DFT results

| formula | symmetry | system | functional | remark | result |
|---|---|---|---|---|---|
| alpha-quartz silicon(IV) oxide | P3_221 | K(i), N↑ − N↓ equivalent to 1 μB at q = 0 and 0 μB at q = -1, higher-lying local minimum at q = -1 | DFT-r2SCAN | one charge is never the lowest (negative U) | generalised configuration coordinate offset ΔQ between the 0 and -1 charge states 3.77 amu^½ Å; max. atomic displacement, 0/-1 0.28 Å |
| monoclinic hafnium(IV) oxide | - | Ag(i), total magnetic moment 1 μB for q = +2 and 0 μB for q = +1 | HISS | - | generalised configuration coordinate offset ΔQ between the +2 and +1 charge states 8.39 amu^½ Å; max. atomic displacement, +2/+1 0.72 Å |
| beta-Si3N4 | P63/m | S on N's site, on the N site with 3 Si neighbours at a mean 1.73 Å, net spin 0 μB at charge +1 and 1 μB at charge 0 | HISS | one charge is never the lowest (negative U) | generalised configuration coordinate offset ΔQ between the +1 and 0 charge states 4.65 amu^½ Å; max. atomic displacement, +1/0 0.81 Å |
| beta-Ga2O3 | C2/m | N on O's site, on the O site with 3 Ga neighbours at a mean 1.91 Å, net spin 0 μB at charge +3 and 1 μB at charge +2, in a metastable form at charge +3 | DD-r2SCAN | one charge is never the lowest (negative U); a lower electronic state was found | generalised configuration coordinate offset ΔQ between the +3 and +2 charge states 3.09 amu^½ Å; max. atomic displacement, +3/+2 0.23 Å |
| 4H-carborundum | - | C(i), total magnetic moment 1 μB for q = +1 and 2 μB for q = 0 | DFT-HSE06 | the spin is unsure | generalised configuration coordinate offset ΔQ between the +1 and 0 charge states 0.90 amu^½ Å; max. atomic displacement, +1/0 0.08 Å |
| alpha-Al2O3 | R-3c | Fe on Al's site, net spin 4 μB at charge -1 and 3 μB at charge -2 | DD-r2SCAN | - | generalised configuration coordinate offset ΔQ between the -1 and -2 charge states 1.54 amu^½ Å; max. atomic displacement, -1/-2 0.13 Å |
| diamond cubic elemental silicon | - | Sc(Si), N↑ − N↓ equivalent to 0 μB at q = +1 and 1 μB at q = 0, higher-lying local minimum at q = 0 | DFT-HSE06 | it has rearranged away from the named sites | generalised configuration coordinate offset ΔQ between the +1 and 0 charge states 1.03 amu^½ Å; max. atomic displacement, +1/0 0.07 Å |
| wurtzite gallium mononitride | P6_3mc | Pt(Ga), total magnetic moment 2 μB for q = +1 and 3 μB for q = 0 | DFT-HSE06 | - | generalised configuration coordinate offset ΔQ between the +1 and 0 charge states 1.72 amu^½ Å; max. atomic displacement, +1/0 0.18 Å |